First-principles data

## LaBi in Fm-3m, #225
derived from the RPA on formation and cohesion (on PBEsol's orbitals) results
RPA-calculated compound formation energy ΔEf per Bi: -2.34 eV